Computed values

* Mn2FeGe (F-43m): r2SCAN + spin-orbit coupling MCA constant 1.19 MJ/m³, magnetocrystalline anisotropy (MCA) 0.13 meV per magnetic atom
* MnWF6 (R-3): r2SCAN + spin-orbit coupling MCA constant -41.7 MJ/m³, magnetocrystalline anisotropy (MCA) -15 meV per magnetic atom
* Ti4VMn (C2/m): r2SCAN + spin-orbit coupling MCA constant 0.0088 MJ/m³, magnetocrystalline anisotropy (MCA) 0.0026 meV per magnetic atom, magnetocrystalline anisotropy field μ₀H_A 0.11 T, dimensionless magnetic hardness (κ) 0.50, theoretical maximum energy product 9 kJ/m³
* NiPt3Cu4 (Immm): r2SCAN + spin-orbit coupling MCA constant 1.13 MJ/m³, magnetocrystalline anisotropy (MCA) 0.73 meV per magnetic atom
* FeNbTe2 (Pmna): r2SCAN + spin-orbit coupling MCA constant 0.16 MJ/m³, magnetocrystalline anisotropy (MCA) 0.093 meV per magnetic atom, magnetocrystalline anisotropy field μ₀H_A 1.5 T, dimensionless magnetic hardness (κ) 1.73, theoretical maximum energy product 13 kJ/m³
* CrNi2Pt8 (C2/m): r2SCAN + spin-orbit coupling MCA constant 2.51 MJ/m³, magnetocrystalline anisotropy (MCA) 0.83 meV per magnetic atom
* MnPt6Au (P4/mmm): r2SCAN + spin-orbit coupling MCA constant -0.91 MJ/m³, magnetocrystalline anisotropy (MCA) -0.70 meV per magnetic atom
* TiNi15Al4 (P4/mmm): r2SCAN + spin-orbit coupling MCA constant 0.0043 MJ/m³, magnetocrystalline anisotropy (MCA) 0.0004 meV per magnetic atom
* MoCrIr2 (Pmm2): r2SCAN + spin-orbit coupling MCA constant 1.55 MJ/m³, magnetocrystalline anisotropy (MCA) 0.55 meV per magnetic atom
* HfZrCo (Fmmm): r2SCAN + spin-orbit coupling MCA constant 0.19 MJ/m³, magnetocrystalline anisotropy (MCA) 0.066 meV per magnetic atom
* Sr4EuCl10 (I4/mmm): r2SCAN + spin-orbit coupling MCA constant -0.051 MJ/m³, magnetocrystalline anisotropy (MCA) -0.13 meV per magnetic atom
* HfTa2Co9 (R-3m): r2SCAN + spin-orbit coupling MCA constant 1.19 MJ/m³, magnetocrystalline anisotropy (MCA) 0.13 meV per magnetic atom, magnetocrystalline anisotropy field μ₀H_A 3.0 T, dimensionless magnetic hardness (κ) 1.21, theoretical maximum energy product 203 kJ/m³
* MoPd5Au2 (I4/mmm): r2SCAN + spin-orbit coupling MCA constant 0.18 MJ/m³, magnetocrystalline anisotropy (MCA) 0.14 meV per magnetic atom
* YW2Fe10 (Immm): r2SCAN + spin-orbit coupling MCA constant 0.65 MJ/m³, magnetocrystalline anisotropy (MCA) 0.072 meV per magnetic atom, magnetocrystalline anisotropy field μ₀H_A 1.1 T, dimensionless magnetic hardness (κ) 0.59, theoretical maximum energy product 462 kJ/m³
* Ni12PtGa3 (P4/mmm): r2SCAN + spin-orbit coupling MCA constant -2.54 MJ/m³, magnetocrystalline anisotropy (MCA) -0.22 meV per magnetic atom
* Fe5Zn3 (Cmmm): r2SCAN + spin-orbit coupling MCA constant 0.66 MJ/m³, magnetocrystalline anisotropy (MCA) 0.082 meV per magnetic atom, magnetocrystalline anisotropy field μ₀H_A 1.1 T, dimensionless magnetic hardness (κ) 0.60, theoretical maximum energy product 457 kJ/m³
* Li2CaMnCl6 (R3): r2SCAN + spin-orbit coupling MCA constant -0.0022 MJ/m³, magnetocrystalline anisotropy (MCA) -0.0031 meV per magnetic atom
* Li4MnSc3S8 (R-3m): r2SCAN + spin-orbit coupling MCA constant 0.0030 MJ/m³, magnetocrystalline anisotropy (MCA) 0.0053 meV per magnetic atom
* Fe2NbSn (Fm-3m): r2SCAN + spin-orbit coupling MCA constant -0.12 MJ/m³, magnetocrystalline anisotropy (MCA) -0.022 meV per magnetic atom
* Nb2FeNi9 (P4/mmm): r2SCAN + spin-orbit coupling MCA constant 0.52 MJ/m³, magnetocrystalline anisotropy (MCA) 0.23 meV per magnetic atom, magnetocrystalline anisotropy field μ₀H_A 3.3 T, dimensionless magnetic hardness (κ) 2.03, theoretical maximum energy product 32 kJ/m³
* SrCr(AsO4)2 (C2/m): r2SCAN + spin-orbit coupling MCA constant 0.098 MJ/m³, magnetocrystalline anisotropy (MCA) 0.098 meV per magnetic atom
* Rh2NiAl (P4/mmm): r2SCAN + spin-orbit coupling MCA constant -0.28 MJ/m³, magnetocrystalline anisotropy (MCA) -0.089 meV per magnetic atom
* Tl3Mn2Cl2F5 (I4/mmm): r2SCAN + spin-orbit coupling MCA constant 0.014 MJ/m³, magnetocrystalline anisotropy (MCA) 0.010 meV per magnetic atom
* EuAl2S4 (Cccm): r2SCAN + spin-orbit coupling MCA constant 0.39 MJ/m³, magnetocrystalline anisotropy (MCA) 0.40 meV per magnetic atom